Calculated properties

| Crystal | Symmetry | System | Theory | Remark | Result |
|---|---|---|---|---|---|
| Cr2Al | - | (110) film, about 8 Å thick, with Mg for the outermost Al | DFT (LDA) | - | density of states within about 0.2 eV of the Fermi level 1.150 states/eV per atom |
| TiCrC2 (titanium chromium carbide) | R-3m | (11-20) face, 8.8 Å thick | RPBE | doubtful | density of states within about 0.2 eV of the Fermi level 0.444 states/eV per atom |
| 2H-tantalum disulphide | - | two-dimensional (2D) nanosheet, layer count 3 | LDA (VWN) | - | density of states within about 0.2 eV of the Fermi level 0.756 states/eV per atom |
| intermetallic Th2Ga | I4/mcm | - | DFT (r2SCAN) | - | density of states within about 0.2 eV of the Fermi level 0.888 states/eV per atom |
| body-centered tetragonal indium metal | - | (001) face, 11.6 Å thick | DFT-PBE | - | density of states within about 0.2 eV of the Fermi level 0.586 states/eV per atom |
| ordered Hf0.5Ti0.5N | Pmmn | (010) face, 4.4 Å thick | DFT-PBEsol | - | density of states within about 0.2 eV of the Fermi level 0.429 states/eV per atom |
| LiIn | Pm-3m | (110) surface, 4.7 Å film | r2SCAN+D4 | - | density of states within about 0.2 eV of the Fermi level 0.311 states/eV per atom |
| ordered InP0.5As0.5 | R-3m | (11-20) face, 7.8 Å thick | DFT (LDA) | - | density of states within about 0.2 eV of the Fermi level 0.436 states/eV per atom |
| intermetallic CoFe | - | (110)-oriented film, approximately 10 Å thick, with Ag on the outermost Fe sites | DFT-PBEsol | - | density of states within about 0.2 eV of the Fermi level 0.807 states/eV per atom; spin polarisation near the Fermi level -57.17 %; largest spin moment on one atom 2.689 μB |
| elemental tantalum | - | (111)-oriented film, approximately 13 Å thick, with Au on the outermost Ta sites | DFT (LDA) | - | density of states within about 0.2 eV of the Fermi level 1.151 states/eV per atom |
| L12 ScIn3 | - | - | DFT-PBEsol | - | density of states within about 0.2 eV of the Fermi level 0.491 states/eV per atom |
| Li2MnCoAs2 (lithium manganese cobalt arsenide) | P-4m2 | (001) face, 6.2 Å thick | DFT-PBE | doubtful | density of states within about 0.2 eV of the Fermi level 0.525 states/eV per atom; spin polarisation near the Fermi level -22.38 %; largest spin moment on one atom 2.257 μB |
| FeNiB (iron nickel boride) | Ima2 | (010) face, 7.5 Å thick | DFT-PBEsol | - | density of states within about 0.2 eV of the Fermi level 0.765 states/eV per atom; spin polarisation near the Fermi level -55.97 %; largest spin moment on one atom 2.480 μB |
| intermetallic CoAgCu2 | P-6m2 | - | DFT-PBEsol | - | density of states within about 0.2 eV of the Fermi level 0.695 states/eV per atom; mean Fermi velocity 4.337 10⁵ m/s; spin polarisation near the Fermi level -50.96 %; shear modulus (Hill average) 53.65 GPa; Young's modulus (Hill average) 144.8 GPa; elastic constant C11 245.8 GPa |
| PtSeTe | P3m1 | two-dimensional (2D) nanosheet, layer count 2 | optB88-vdW | - | density of states within about 0.2 eV of the Fermi level 0.219 states/eV per atom |
| Si9C | Imm2 | (100) face, 7.3 Å thick | DFT (LDA) | - | density of states within about 0.2 eV of the Fermi level 0.252 states/eV per atom |
| TiNbSi2 | Immm | (010) surface, 9.1 Å film | LDA (VWN) | - | density of states within about 0.2 eV of the Fermi level 0.630 states/eV per atom |
| rock-salt LuS | Fm-3m | (110) surface, 7.5 Å film | PBE+D3(BJ) | - | density of states within about 0.2 eV of the Fermi level 0.455 states/eV per atom |
| Al2Cu | - | (101) film, about 10 Å thick, with Pt for the outermost Cu | DFT-PBEsol | doubtful | density of states within about 0.2 eV of the Fermi level 0.368 states/eV per atom |
| Pt2Bi3Sb (platinum bismuth antimonide) | R-3 | (0001) face, 7.9 Å thick | DFT (r2SCAN) | - | density of states within about 0.2 eV of the Fermi level 0.449 states/eV per atom |
| VSnSe4 | P2/m | sheet, 2 layers | DFT (LDA) | - | density of states within about 0.2 eV of the Fermi level 0.618 states/eV per atom; spin polarisation near the Fermi level 53.19 %; largest spin moment on one atom 0.897 μB |
| intermetallic BaIn4 | I4/mmm | (100) face, 7.4 Å thick | DFT-PBE | - | density of states within about 0.2 eV of the Fermi level 0.720 states/eV per atom |
| intermetallic Mn3Ir | - | (0001)-oriented film, approximately 8 Å thick, with Al on the outermost Mn sites | DFT-PBE | - | density of states within about 0.2 eV of the Fermi level 0.989 states/eV per atom |
| Hf3CN2 | C2/m | (100) face, 4.9 Å thick | DFT-PBE | - | density of states within about 0.2 eV of the Fermi level 0.629 states/eV per atom |
| NiSbS | P213 | (001) surface, 11.7 Å film | DFT-PBEsol | - | density of states within about 0.2 eV of the Fermi level 0.440 states/eV per atom |
| intermetallic AgIn | C2/m | - | WC | - | density of states within about 0.2 eV of the Fermi level 0.323 states/eV per atom; mean Fermi velocity 12.13 10⁵ m/s |
| intermetallic TiAu3 | I4/mmm | (100) face, 8.5 Å thick | DFT-PBEsol | - | density of states within about 0.2 eV of the Fermi level 0.724 states/eV per atom; spin polarisation near the Fermi level 20.34 %; largest spin moment on one atom 0.439 μB |
| intermetallic TaWMo | - | (010)-oriented film, thickness t ≈ 14 Å (ordered-cell indices) | PW91 | - | density of states within about 0.2 eV of the Fermi level 0.652 states/eV per atom |
| δ′-niobium(III) nitride | - | - | DFT-PBE | - | density of states within about 0.2 eV of the Fermi level 0.205 states/eV per atom; mean Fermi velocity 4.487 10⁵ m/s |
| HfZrTiSe6 (hafnium zirconium titanium selenide) | R3 | - | PBE+D3(BJ) | doubtful | density of states within about 0.2 eV of the Fermi level 0.154 states/eV per atom |
| BiVS2Se2 | Pm | sheet, 2 layers | PBE+D3(BJ) | doubtful | density of states within about 0.2 eV of the Fermi level 0.242 states/eV per atom |
| ZrN | - | (10-10) film, about 11 Å thick, with P for the outermost N | DFT-PBEsol | - | density of states within about 0.2 eV of the Fermi level 0.478 states/eV per atom |